{"compound": "cubic Y2O3", "space_group": "Ia-3", "system": "N on O's site next to a vacancy of O, charge 0, spin 1/2, about C1 symmetry", "method": "PBEsol on HSE06 geometries", "combined contribution of all nitrogen atoms to the net spin magnetisation [electrons]": 0.03, "combined contribution of all oxygen atoms to the net spin magnetisation [electrons]": 0.25, "combined contribution of all yttrium atoms to the net spin magnetisation [electrons]": 0.72}
{"compound": "amorphous InGaZnO_x (In/Ga/Zn molar ratio 2/1/3)", "system": "O atom (bonded to 1 In and 3 Zn at 1.97 to 2.21 Å), defect-free, quenched sample 3", "method": "HSE06 on r2SCAN geometries", "remark": "such values missed their lab check; a learned potential made the glass", "oxygen-17 quadrupolar coupling C_Q [MHz]": -3.66}
{"compound": "amorphous In2O3 (a-In2O3)", "system": "O atom (bonded to 3 In at 2.12 to 2.16 Å), defect-free, quenched sample 7", "method": "HSE06 on r2SCAN geometries", "remark": "such values missed their lab check; a learned potential made the glass", "oxygen-17 quadrupolar coupling C_Q [MHz]": 4.14}
{"compound": "β-Si3N4(0001) slab functionalized with 6.0 NH2 and 6.0 NH per square nanometre, onto which 2.7 HCl per square nanometre were added", "system": "one impact of a neutral 25 eV Ar atom, incident along the normal, on a line that passes 1.67 Å from Cl 1.9 Å above the top and 1.51 Å from H 0.5 Å above the top, slab at 0 K, at the moment of the greatest force on the projectile", "method": "r2SCAN molecular dynamics", "remark": "one trajectory, not a mean", "net force on the projectile [eV/Å]": 12.7, "projectile distance to the closest hydrogen atom [Å]": 1.82, "projectile depth below the topmost host atom (negative if above) [Å]": 0.14, "kinetic energy carried by the projectile [eV]": 9.88}